{"compound": "In-Ga-Zn oxide (amorphous, 3:1:1 metal atomic ratio)", "system": "O atom (bonded to 1 In and 3 Ga at 1.93 to 2.41 Å), undefected host, quenched structure no. 7", "method": "r2SCAN with semicore states", "remark": "such values missed their lab check; a learned potential made the glass; the sign means little, as η is near 1", "electric quadrupole coupling constant C_Q of the O-17 nucleus [MHz]": -2.03}
{"compound": "amorphous In-Ga oxide (In:Ga = 1:5)", "system": "O atom (bonded to 2 In and 1 Ga; 3.70 Å from the defect) at interstitial H (charge +1; as a hydroxyl; nearest metals Ga at 2.4 Å, Ga at 2.5 Å, Ga at 2.9 Å, In at 3.0 Å and Ga at 3.1 Å)", "method": "LAK on r2SCAN geometries", "remark": "such values missed their lab check; a learned potential made the glass; includes a lasting rearrangement of the glass", "electric quadrupole coupling constant C_Q of the O-17 nucleus [MHz]": 4.68}
{"compound": "In-Ga-Zn oxide (amorphous, 1:2:1 metal atomic ratio)", "system": "O atom (bonded to 2 Ga and 1 Zn; to 2 Ga and 2 Zn without the defect; 2.77 Å from the defect) at interstitial H (charge -1; as H on metal; nearest metals Ga at 1.6 Å, Zn at 2.2 Å, Zn at 2.6 Å, Ga at 3.1 Å and Ga at 3.2 Å)", "method": "DFT-r2SCAN", "remark": "such values missed their lab check; a learned potential made the glass; usually not the lowest form at this charge; includes a lasting rearrangement of the glass", "electric quadrupole coupling constant C_Q of the O-17 nucleus [MHz]": -4.44, "electric-field-gradient (EFG) asymmetry η": 0.65}
{"compound": "a-InGaO (In:Ga = 1:2)", "system": "O atom (bonded to 1 In and 2 Ga; 3.22 Å from the defect) at an O vacancy holding one H (charge -1; as H on metal; the missing O was bonded to 3 Ga; nearest metals Ga at 1.6 Å, In at 2.2 Å, Ga at 2.3 Å, Ga at 2.9 Å and Ga at 3.4 Å)", "method": "LAK on r2SCAN geometries", "remark": "such values missed their lab check; a learned potential made the glass; metals trap two of the electrons, and in HSE06 such forms are almost never as stable as charge +1", "electric quadrupole coupling constant C_Q of the O-17 nucleus [MHz]": 3.88}
{"compound": "a-GaZnO (Ga:Zn = 1:1)", "system": "O atom (bonded to 2 Ga and 1 Zn; 3.10 Å from the defect) (the higher in coupling of 2 such) at an O vacancy (charge 0; the missing O was bonded to 1 Ga and 3 Zn; nearest metals Zn at 1.4 Å, Zn at 1.8 Å, Zn at 2.1 Å, Ga at 2.2 Å and Ga at 3.5 Å)", "method": "HSE06 on r2SCAN geometries", "remark": "such values missed their lab check; a learned potential made the glass", "electric quadrupole coupling constant C_Q of the O-17 nucleus [MHz]": 5.60}
{"compound": "a-InZnO (In:Zn = 1:3)", "system": "O atom (neighbours In at 2.06 Å (which has 6 O), In at 2.07 Å (6 O), In at 2.08 Å (6 O); 3.86 Å from the defect) at an O vacancy holding one H (charge -1; as H on metal; the missing O was bonded to 1 In and 3 Zn; nearest metals Zn at 1.9 Å, Zn at 2.1 Å, Zn at 2.1 Å, In at 2.2 Å and Zn at 3.1 Å)", "method": "LAK on r2SCAN geometries", "remark": "such values missed their lab check; a learned potential made the glass; it may ionize in a larger cell; metals trap two of the electrons, and in HSE06 such forms are almost never as stable as charge +1", "electric quadrupole coupling constant C_Q of the O-17 nucleus [MHz]": 3.95, "electric-field-gradient (EFG) asymmetry η": 0.83}
{"compound": "In-Ga-Zn oxide (amorphous, 3:2:1 metal atomic ratio)", "system": "O atom (bonded to 3 In; to 3 In and 1 Ga without the defect; 2.65 Å from the defect) at an O vacancy (charge +2; the missing O was bonded to 4 In; nearest metals In at 2.3 Å, In at 2.4 Å, In at 2.6 Å, In at 2.7 Å and Ga at 3.3 Å)", "method": "DFT-r2SCAN", "remark": "such values missed their lab check; a learned potential made the glass; the structure isn't a minimum in HSE06", "electric quadrupole coupling constant C_Q of the O-17 nucleus [MHz]": 3.28, "electric-field-gradient (EFG) asymmetry η": 0.21}
{"compound": "a-InGaO (In:Ga = 2:1)", "system": "O atom (bonded to 3 In; 3.39 Å from the defect) at an O vacancy holding one H (charge -1; as H on metal; the missing O was bonded to 1 In and 2 Ga; nearest metals In at 1.5 Å, Ga at 2.1 Å, Ga at 2.1 Å, In at 3.2 Å and Ga at 3.4 Å)", "method": "HSE06 on r2SCAN geometries", "remark": "such values missed their lab check; a learned potential made the glass; the structure isn't a minimum in HSE06; it may ionize in a larger cell; metals trap two of the electrons, and in HSE06 such forms are almost never as stable as charge +1", "electric quadrupole coupling constant C_Q of the O-17 nucleus [MHz]": 5.65}
{"compound": "a-InZnO (In:Zn = 1:2)", "system": "O atom (bonded to 1 In and 3 Zn at 1.97 to 2.37 Å), undefected host, quenched structure no. 3", "method": "r2SCAN with semicore states", "remark": "such values missed their lab check; a learned potential made the glass", "electric quadrupole coupling constant C_Q of the O-17 nucleus [MHz]": 2.51}
{"compound": "a-GaZnO (Ga:Zn = 2:1)", "system": "O atom (bonded to 2 Ga and 1 Zn; 3.55 Å from the defect) at interstitial H (charge -1; as a hydroxyl; nearest metals Ga at 2.4 Å, Ga at 2.6 Å, Ga at 2.9 Å, Zn at 3.0 Å and Ga at 3.1 Å)", "method": "DFT-r2SCAN", "remark": "such values missed their lab check; a learned potential made the glass; metals trap two of the electrons", "electric quadrupole coupling constant C_Q of the O-17 nucleus [MHz]": 6.46, "electric-field-gradient (EFG) asymmetry η": 0.33}
{"compound": "In-Ga-Zn oxide (amorphous, 2:3:1 metal atomic ratio)", "system": "O atom (bonded to 1 In, 1 Ga and 1 Zn; 2.43 Å from the defect) at an O vacancy (charge +2; the missing O was bonded to 1 In, 1 Ga and 1 Zn; nearest metals Zn at 1.7 Å, Ga at 1.9 Å, In at 2.3 Å, Ga at 3.5 Å and Ga at 3.8 Å)", "method": "HSE06 on r2SCAN geometries", "remark": "such values missed their lab check; a learned potential made the glass", "electric quadrupole coupling constant C_Q of the O-17 nucleus [MHz]": 4.36}
{"compound": "amorphous In2O3", "system": "O atom (neighbours In at 2.04 Å (which has 5 O), In at 2.06 Å (6 O), In at 2.07 Å (5 O); 2.57 Å from the defect) at an O vacancy holding one H (charge +1; as H on metal; the missing O was bonded to 4 In; nearest metals In at 2.1 Å, In at 2.1 Å, In at 2.4 Å, In at 2.5 Å and In at 3.5 Å)", "method": "DFT-r2SCAN", "remark": "such values missed their lab check; a learned potential made the glass", "electric quadrupole coupling constant C_Q of the O-17 nucleus [MHz]": 5.65, "electric-field-gradient (EFG) asymmetry η": 0.28}
{"compound": "InGaZnO4 quenched into the amorphous state at 3 K ps⁻¹", "system": "O atom (bonded to 2 In and 1 Ga; 3.29 Å from the defect) at interstitial H (charge +1; as a hydroxyl; nearest metals Ga at 2.2 Å, Zn at 2.4 Å, Zn at 2.4 Å, Zn at 2.5 Å and In at 2.7 Å)", "method": "HSE06 on r2SCAN geometries", "remark": "such values missed their lab check; a learned potential made the glass", "electric quadrupole coupling constant C_Q of the O-17 nucleus [MHz]": 3.14}
{"compound": "amorphous In-Ga-Zn oxide (In:Ga:Zn = 1:4:1)", "system": "O atom (bonded to 3 In and 1 Ga at 2.03 to 2.23 Å), defect-free, quenched sample 7", "method": "r2SCAN with semicore states", "remark": "such values missed their lab check; a learned potential made the glass", "electric quadrupole coupling constant C_Q of the O-17 nucleus [MHz]": 2.39}
{"compound": "amorphous Ga-Zn oxide (Ga:Zn = 1:2)", "system": "O atom (bonded to 1 Ga and 3 Zn; 3.61 Å from the defect) at interstitial H (charge +1; as a hydroxyl; nearest metals Zn at 2.4 Å, Zn at 2.5 Å, Ga at 2.6 Å, Zn at 2.7 Å and Ga at 3.4 Å)", "method": "DFT-r2SCAN", "remark": "such values missed their lab check; a learned potential made the glass; includes a lasting rearrangement of the glass; the sign means little, as η is near 1", "electric quadrupole coupling constant C_Q of the O-17 nucleus [MHz]": 2.44, "electric-field-gradient (EFG) asymmetry η": 0.96}
{"compound": "In-Ga-Zn oxide (amorphous, 10:1:1 metal atomic ratio)", "system": "O atom (bonded to 3 In; 3.18 Å from the defect) at an O vacancy holding one H (charge +1; as H on metal; the missing O was bonded to 1 In, 1 Ga and 1 Zn; nearest metals Ga at 1.8 Å, Zn at 2.0 Å, In at 2.2 Å, In at 3.3 Å and In at 3.7 Å)", "method": "HSE06 on r2SCAN geometries", "remark": "such values missed their lab check; a learned potential made the glass; the structure isn't a minimum in HSE06; the sign means little, as η is near 1", "electric quadrupole coupling constant C_Q of the O-17 nucleus [MHz]": 4.66}
{"compound": "a-GaZnO (Ga:Zn = 5:1)", "system": "O atom (neighbours Ga at 1.88 Å (which has 5 O), Ga at 1.90 Å (4 O), Ga at 1.98 Å (6 O), Zn at 2.48 Å (4 O); 2.59 Å from the defect) at interstitial H (charge -1; as H on metal; nearest metals Zn at 1.7 Å, Ga at 1.7 Å, Zn at 2.5 Å, Ga at 2.9 Å and Ga at 3.1 Å)", "method": "LAK on r2SCAN geometries", "remark": "such values missed their lab check; a learned potential made the glass; usually not the lowest form at this charge", "electric quadrupole coupling constant C_Q of the O-17 nucleus [MHz]": 3.94, "electric-field-gradient (EFG) asymmetry η": 0.65}
{"compound": "In-Ga-Zn oxide (amorphous, 2:1:3 metal atomic ratio)", "system": "O atom (neighbours Zn at 1.94 Å (which has 4 O), Ga at 2.01 Å (5 O), Zn at 2.12 Å (4 O), In at 2.33 Å (6 O); 3.14 Å from the defect) at an O vacancy (charge +2; the missing O was bonded to 2 Ga and 2 Zn; nearest metals Ga at 1.9 Å, Zn at 2.4 Å, Ga at 2.4 Å, Zn at 2.5 Å and Zn at 3.6 Å)", "method": "LAK on r2SCAN geometries", "remark": "such values missed their lab check; a learned potential made the glass; includes a lasting rearrangement of the glass", "electric quadrupole coupling constant C_Q of the O-17 nucleus [MHz]": -3.20, "electric-field-gradient (EFG) asymmetry η": 0.51}
{"compound": "In-Ga-Zn oxide (amorphous, 4:2:3 metal atomic ratio)", "system": "O atom (bonded to 2 In, 1 Ga and 1 Zn; 3.39 Å from the defect) at an O vacancy with one H 2.8 Å away (charge -1; as H on metal; the missing O was bonded to 3 In; the metals nearest to the vacant site are In at 1.9 Å, In at 2.0 Å, In at 2.5 Å, In at 3.1 Å and In at 3.2 Å)", "method": "DFT-r2SCAN", "remark": "such values missed their lab check; a learned potential made the glass; metals trap two of the electrons, and in HSE06 such forms are almost never as stable as charge +1; the sign means little, as η is near 1", "electric quadrupole coupling constant C_Q of the O-17 nucleus [MHz]": 2.04, "electric-field-gradient (EFG) asymmetry η": 0.93}
{"compound": "a-InZnO (In:Zn = 2:1)", "system": "O atom (bonded to 3 In and 1 Zn at 2.04 to 2.17 Å) (the lower in coupling of 2 such), undefected host, quenched structure no. 5", "method": "LAK on r2SCAN geometries", "remark": "such values missed their lab check; a learned potential made the glass; the sign means little, as η is near 1", "electric quadrupole coupling constant C_Q of the O-17 nucleus [MHz]": 0.83}
{"compound": "In-Ga-Zn oxide (amorphous, 1:3:6 metal atomic ratio)", "system": "O atom (bonded to 2 Ga and 1 Zn; 2.97 Å from the defect) at an O vacancy (charge 0; the missing O was bonded to 1 Ga and 3 Zn; nearest metals Ga at 1.6 Å, Zn at 1.6 Å, Zn at 2.1 Å, Zn at 2.4 Å and Ga at 3.4 Å)", "method": "DFT-r2SCAN", "remark": "such values missed their lab check; a learned potential made the glass", "electric quadrupole coupling constant C_Q of the O-17 nucleus [MHz]": 4.97, "electric-field-gradient (EFG) asymmetry η": 0.45}
{"compound": "In-Ga-Zn oxide (amorphous, 4:1:1 metal atomic ratio)", "system": "O atom (bonded to 2 In and 1 Zn; 3.60 Å from the defect) at interstitial H (charge -1; as a hydroxyl; nearest metals In at 2.5 Å, In at 2.5 Å, Zn at 2.5 Å, In at 2.8 Å and In at 3.0 Å)", "method": "HSE06 on r2SCAN geometries", "remark": "such values missed their lab check; a learned potential made the glass; metals trap two of the electrons, and in HSE06 such forms are almost never as stable as charge +1; includes a lasting rearrangement of the glass; the sign means little, as η is near 1", "electric quadrupole coupling constant C_Q of the O-17 nucleus [MHz]": -5.85}
{"compound": "In-Ga-Zn oxide (amorphous, 5:1:6 metal atomic ratio)", "system": "O atom (bonded to 2 In and 1 Ga; 2.95 Å from the defect) at an O vacancy (charge +2; the missing O was bonded to 2 In and 2 Zn; nearest metals Zn at 2.2 Å, In at 2.2 Å, Zn at 2.6 Å, In at 2.6 Å and Ga at 3.3 Å)", "method": "HSE06 on r2SCAN geometries", "remark": "such values missed their lab check; a learned potential made the glass", "electric quadrupole coupling constant C_Q of the O-17 nucleus [MHz]": 5.25}
{"compound": "a-InZnO (In:Zn = 5:1)", "system": "O atom (bonded to 3 In at 2.02 to 2.07 Å), undefected host, quenched structure no. 3", "method": "r2SCAN with semicore states", "remark": "such values missed their lab check; a learned potential made the glass", "electric quadrupole coupling constant C_Q of the O-17 nucleus [MHz]": 4.69}